Computed values

Q: What does r2SCAN give for Na_Sb (6-fold site) in Sb4Te3 [R-3m] (substituted fraction x = 1/16)?
A: The theoretical energy separation between the highest filled and lowest empty states is 0.000 eV.

Task: estimate the r2SCAN+rVV10 result for SrSnO3 [Imma].
Answer: theoretical widest gap in the density of states around EF 2.549 eV and theoretical energy separation between the highest filled and lowest empty states 2.549 eV
In the lab, SrSnO3 (Pnma) shows a band gap of 4.16 eV.

Q: What does N12 give for neutral Vac_Te (site 1 of 2) in Sb4Te2Se [C2/m] (supercell size: 42 atoms, reference: pure elements) (remark: doubtful: it includes the strain energy of another functional's geometry)?
A: The defect formation enthalpy ΔHf is 1.4 eV.

Task: estimate the r2SCAN-L result for SrRu2Ge2 [I4/mmm].
Answer: average DOS within approximately ±0.2 eV of the Fermi level 0.425 states/eV per atom

Task: estimate the r2SCAN result for Sc substituting for Ti (next to 2 Au, 6 Ga and 4 Ti) in Ti6AuGa5 [Immm] (1 in 18).
Answer: average DOS within approximately ±0.4 eV of the Fermi level 0.791 states/eV per atom

Q: What does PET-OMat-S (machine-learned potential) give for neutral Vac_Cd (site 3 of 7) in ordered Cd0.875Zn0.125S0.625Se0.375 [P3m1] (supercell size: 48 atoms, reference: pure elements)?
A: The defect formation enthalpy ΔHf is 3.5 eV.

Q: What does PBEsol give for Lu substituting for Au in TiAu2 [I4/mmm] (1 in 18)?
A: The average DOS within approximately ±0.4 eV of the Fermi level is 0.786 states/eV per atom, the spin polarization P close to the Fermi level is 20.16 %, the M_tot per cell is 5.263 Bohr magnetons and the largest local spin magnetic moment μ_spin is 0.679 Bohr magnetons.

Q: What does r2SCAN+SOC give for Br_S in Zr3N2S [P63/mmc] (substituted fraction x = 1/6)?
A: The average DOS within approximately ±0.4 eV of the Fermi level is 0.288 states/eV per atom.

Q: What does PBEsol give for Bi_Sb in Ag2SnSbTe4 [P2/m] (substituted fraction x = 1/4)?
A: The average DOS within approximately ±0.4 eV of the Fermi level is 0.330 states/eV per atom.

Task: estimate the HISS result for Ta_Hf in Hf2ZrNi [P4/mmm] (substituted fraction x = 1/16).
Answer: average DOS within approximately ±0.4 eV of the Fermi level 0.771 states/eV per atom

Q: What does r2SCAN+D4 give for neutral Vac_Sr (site 2 of 2) in NaSr2LaS4 [P2/m] (supercell size: 32 atoms)?
A: The M_tot per cell is 2 Bohr magnetons and the largest local spin magnetic moment μ_spin is 0.386 Bohr magnetons.

Task: estimate the OFR2 result for BaRhPdBi2 [P-1].
Answer: average DOS within approximately ±0.4 eV of the Fermi level 0.605 states/eV per atom

Q: What does HSE06 give for Zr_Sr in SrSb2 [P21/m] (substituted fraction x = 1/8)?
A: The average DOS within approximately ±0.4 eV of the Fermi level is 0.247 states/eV per atom.

Task: estimate the PBEsol result for neutral Vac_Se in a sheet of ordered W0.5Mo0.5S1.5Se0.5 (supercell size: 36 atoms) (remark: doubtful).
Answer: ionization energy 5.9 eV

Task: estimate the PBEsol result for Ti3CrN4(11-20) surface [R-3m] (d_slab = 4.5 Å).
Answer: magnetization M 0.2 μ_B/atom

Task: estimate the r2SCAN result for Ga_Sn in PdNiCuSn [I-4m2] (substituted fraction x = 1/8).
Answer: average DOS within approximately ±0.4 eV of the Fermi level 0.402 states/eV per atom